Calculated properties

crystal	symmetry	method	surface energy [J/m2]
LuScPdB3C3Bi(10-17)	No. 146	DFT (r2SCAN)	1.44